Computed values

Calculations on a surface Hf atom (bonded to 5 O, and to F of the adsorbate; 1.3 Å below the adsorbate-free surface's top heavy atom) beside reacted NF3 (split into NO (with O from the slab, on O) and 3 × F (on Hf)) on hydroxylated monoclinic HfO2 (001) facet with 7.6 μ-OH groups per nm² (adsorbate coverage of 0.95 per nm²) with r²SCAN on r²SCAN+rVV10 geometries (remark: other products may be lower) yield a net Bader charge of the hafnium atom in the ground state of 2.61 e and a Bader charge of Hf with the core hole (hole charge included) of 2.77 e.